CdPtF₆ (#148), neutral interstitial Pt (Ptᵢ), 32-atom supercell, elemental reference states; SCAN (remark: doubtful: it includes the strain energy of another functional's geometry); E_form: 2.63 eV
TiSi₃O₈ (#65), neutral vacant O site (VO) (site 2 of 3), 24-atom supercell, elemental reference states; r2SCAN+rVV10 (remark: doubtful: it includes the strain energy of another functional's geometry); E_form: 6.37 eV